First-principles data

a free-standing (001) film of 6 cation layers cut from brookite (Pbca) TiO2 (indexed on a 9.2 × 5.4 × 5.1 Å cell, with 2 × (O replaced by NH) on each face per 50 Å² cell) was studied in r2SCAN+rVV10 (remark: not checked against measurements; sensitive to the arrangement of H; the k-mesh can miss a band edge), where its two-surface average ionization energy (IE) equals 6.81 eV, its χ (mean of both faces) equals 4.01 eV and its calculated band gap E_g (counting any surface states) equals 2.8 eV.
Within transition-state theory on rev-vdW-DF2//r2SCAN+rVV10, MoOCl4 adsorbed on a full inhibitor layer of ethanol (bound by EtOH → C2H5O* + ½ H2; 5.9 per nm²) on clean (110) surface of molybdenum (cell footprint 1.54 nm², gas pressure set to 10 Pa) (remark: not checked against measurements; the adsorbed precursor is ionized, so this holds only at about one per cell; with estimated vibrations) is found to have a log10(equilibrium coverage) of the molecularly adsorbed species at 400 °C, as a fraction of sites and with reactions neglected of 0.0.
Within RPBE on r2SCAN geometries, Pt substituting for W in amorphous W₂N (arithmetic mean over sites) (remark: not checked against measurements; a learned potential made the glass) is found to have a site-substitution energy against elemental bulk Pt and W of -0.50 eV.
Within ωB97M-V//PBE0-D3(BJ), the gas-phase reaction GeF4(OMe2) → GeF4 + Me2O (remark: not checked against measurements) is found to have a bond strength as the dissociation enthalpy at T = 298 K of 45.4 kJ mol⁻¹, a free energy change ΔG for the reaction at 298 K, 1 bar of 2 kJ mol⁻¹, a free energy change ΔG for the reaction at 500 K, 1 bar of -28 kJ mol⁻¹ and a free energy change ΔG for the reaction at 700 K, 1 bar of -58 kJ mol⁻¹.
the gas-phase reaction InCl2(NEt2) → InCl2(NHEt) + C2H4 was studied in transition-state theory on CCSD(T)//PBE0-D3(BJ) (remark: not checked against measurements), where its log10 k∞ (s⁻¹) at 200 °C equals -16.0, its log10 k∞ (s⁻¹) at 300 °C equals -10.8 and its log10 k∞ (s⁻¹) at 400 °C equals -7.2.
Within PBEsol (partly with r2SCAN force constants) + T-matrix and Boltzmann transport, an interstitial F atom (Fᵢ) in IGZO (R3m, No. 160) (orientationally averaged, ordered configuration, 1×10²⁰ cm⁻³ defects in the -1 charge state, without scattering by free carriers) (remark: the same calculation in r2SCAN missed its lab check on dopants that give free carriers; the defect's scattering is probably a little low; the real, disordered material conducts heat much less well) is found to have a κ_L (300 K, massless defect, IFC perturbation only) of 20.5 W/m·K.
the gas-phase dissociative electron attachment e⁻ + CoOF → CoF⁻ + O was studied in ωB97M-V//ωB97X-D3(BJ) (remark: not checked against measurements; unsure, as CCSD(T) disagrees), where its thermochemical onset at 0 K equals 2.70 eV.
W substituting for one Al atom at a depth of 5.8 Å in Al-terminated RuAl(100) was studied in r2SCAN+rVV10 on rescaled rev-vdW-DF2 geometries (remark: the same calculation in rev-vdW-DF2 missed its lab check on pure metals), where its substitution energy of W for Al relative to bulk W and bulk Al equals 0.26 eV.
Within HSE06 on r2SCAN+rVV10 geometries, orthorhombic antipolar Hf₀.₅Zr₀.₅O₂ (space group No. 61, Pbca) containing titanium on 6.25% of its cation sites (-1% biaxial strain relative to the polar phase's (111) plane, lowest-energy orientation for this phase, one Hf₁₅Zr₁₅Ti₂O₆₄ SQS cell) (remark: not checked against measurements) is found to have a calculated band gap E_g (counting any defect levels) of 4.7 eV.
CaPt5 (P6/mmm) was studied in RPBE + Boltzmann transport (remark: the same calculation in r2SCAN missed its lab check), where its a-axis phonon-limited resistivity at 295 K equals 22.2 micro-ohm cm, its electron-phonon resistivity at 295 K along [001] equals 14.7 micro-ohm cm and its directionally averaged electron-phonon resistivity at 295 K equals 19.0 micro-ohm cm.
The reaction Zr-O + H2 → Zr-H + H-O of one molecule with one Zr-O bond in amorphous ZrO2 (at one 2.07 Å bond picked for a low transition state, with the attacked Zr bonded to 6 O, and the leaving O to 3 Zr at angles of 126° and 129° to the bond) was studied in r2SCAN+rVV10 (remark: barely checked against measurements; a learned potential made the glass; other bonds change too; probably about 0.2 eV too low, to judge by coupled cluster on molecules; the search is unsure in glasses with a metal; the attacked bond doesn't fully break; a higher saddle may lie on the way), where its TS energy (relative to the isolated molecule and bare glass) equals 0.85 eV and its reaction barrier measured from the molecule's most stable state beside the bond equals 0.37 eV.
the product complex of the gas-phase protolysis Mo(N(CH3)2)4 + HCl → Mo(N(CH3)2)3Cl + HN(CH3)2 (in the singlet electronic state) was studied in ωB97X-D3(BJ), where its ΔS with respect to the free reactants at 298 K and 1 bar equals -144.3 J/(mol K) and its Hirshfeld partial charge summed over the first reactant's atoms equals 0.21 e.
the gas-phase reaction Mo(PhEt)2 → Mo(cyclo[C(CH2)CHCHCHCHCH])(PhEt) + CH3 (PhEt: ethylbenzene) was studied in r2SCAN-D4//PBE0-D3(BJ) (remark: not checked against measurements), where its reaction enthalpy Δ_rH at T = 298 K equals 280.5 kJ mol⁻¹.
the gas-phase dissociation SiH3(NCO) → SiH3 + NCO was studied in CCSD(T)//ωB97X-D3(BJ) (remark: not checked against measurements), where its energy required to break the bond at T = 0 K equals 4.96 eV.
NH3 adsorbed on Si0.5Ge0.5(100), with OH on each dimer's Si and H on its Ge, on alternate sides of the row (coverage 0.82 per nm², intact) was studied in rev-vdW-DF2//r2SCAN+rVV10 (remark: not checked against measurements; one random arrangement of the alloy), where its adsorption energy (negative if bound) equals -0.69 eV.
Within r2SCAN + Boltzmann transport with a constant mean free path, BaAg2As2 (I4/mmm) (r2SCAN structure) (remark: this method missed its lab check; the mean Hall coefficient's sign depends on the scattering that is assumed; the bands' parts of the mean Hall coefficient nearly cancel, so unequal scattering could change even its sign) is found to have an ordinary low-field Hall coefficient R_H for B ∥ a at 295 K (negative for electrons) of -8.08 ×10⁻¹⁰ m³/C, a low-field ordinary R_H (295 K, H ∥ c) of -3.92 ×10⁻¹⁰ m³/C and an ordinary Hall effect (OHE) coefficient averaged over orientations at 295 K (weak field, negative for electrons) of -6.70 ×10⁻¹⁰ m³/C.